First-principles data

| formula | system | theory | remark | short lattice constant of the pseudocubic cell [angstrom] | intermediate pseudo-cubic cell parameter [angstrom] | length of the longest pseudocubic cell edge [angstrom] |
|---|---|---|---|---|---|---|
| polar orthorhombic HfO2 (space group Pca2₁) | clamped to the polar phase's (001) plane at -1% biaxial strain, in its own lowest orientation | DFT-PBEsol | not checked against measurements | 4.968 | 5.075 | 5.176 |